Computed values

Q: What does HSE06 on r2SCAN geometries give for amorphous Si₂N₂O with one added K atom (charge state +1, E_F at midgap, averaged over the lowest-energy site of each cell) (remark: not checked against measurements; a learned potential made the glass; the guest binds to a flaw of the glass in some cells; the glass settled further in some cells)?
A: The solution energy (atomic K reference) is -2.13 eV.

Task: estimate the PBE0-D3(BJ)//ωB97X-D3(BJ) result for the gas-phase dissociative electron attachment e⁻ + HfH(NMe2)2 → Hf(NMe2)2 + H⁻ (remark: not checked against measurements).
Answer: minimum energy thermochemically required for the reaction at 0 K 2.46 eV

Task: estimate the HISS result for an undercoordinated Si site (one dangling bond, three bonds to C) occupied by N instead of Si near the interface of SiO₂ on {0001}-oriented 4H-SiC (0.8 Å into the 4H-SiC from its (0001) silicon-face interface with SiO₂ (interface 1)) (remark: one site in one model; the same calculation in HSE06 missed its lab check).
Answer: Fermi level above the 4H-SiC VBM at which charge states +1 and 0 have equal formation energy 1.09 eV and Fermi level above the 4H-SiC VBM at which charge states 0 and -1 have equal formation energy 3.58 eV

Task: estimate the HISS result for vacant O site near the boundary between non-crystalline HfO₂ and non-crystalline SiO₂ (5.5 Å from interface 1 in a-HfO₂, coordinated by 3 Hf) (remark: one site in one model; a lower structure may be missing; the same calculation in HSE06 missed its lab check).
Answer: effective Hubbard correlation energy U of the defect at charge +1 0.70 eV